Computed values

1. NaNCO (Cm): PBE orientationally averaged effective hole mass (harmonic average) 2.636 m0
2. InGaSSe (#160): PBE+D3(BJ) orientationally averaged effective hole mass (harmonic average) 0.230 m0, shear modulus (VRH average) 18.67 GPa, Young's modulus (Voigt–Reuss–Hill average) 46.71 GPa, elastic constant C11 84.38 GPa, elastic constant C12 24.89 GPa
3. YBi3Cl12 (#229): LDA orientationally averaged effective hole mass (harmonic average) 0.230 m0, shear modulus (VRH average) 14.80 GPa, Young's modulus (Voigt–Reuss–Hill average) 39.45 GPa, maximum phonon frequency at Γ (simulation cell) 326.3 cm⁻¹, Poisson's ratio from the Hill-averaged bulk and shear moduli 0.333
4. K2NaNb3O9 (#156): AM05 (remark: doubtful) orientationally averaged effective hole mass (harmonic average) 1.607 m0
5. Sr3SnHf2O9 (#65): r2SCAN (remark: doubtful) orientationally averaged effective hole mass (harmonic average) 1.187 m0
6. ordered Hf0.5Zr0.5Se2 (#11), sheet, thickness of 2 layers: PBE+D3(BJ) orientationally averaged effective hole mass (harmonic average) 0.175 m0
7. 1T-HfS2 (P-3m1), sheet, 1 layer: rVV10 orientationally averaged effective hole mass (harmonic average) 0.262 m0
8. Zn2SnSiN4 (Pc): PBE orientationally averaged effective hole mass (harmonic average) 0.924 m0